First-principles data

We ran r²SCAN on defect chalcopyrite mercury selenogallate and found that its energy of the cheapest swap of two unlike atoms is 0.53 eV.
When chalcopyrite copper aluminum telluride (elements: metals) is calculated with PBEsol, the energy of the cheapest swap of two unlike atoms is 0.88 eV.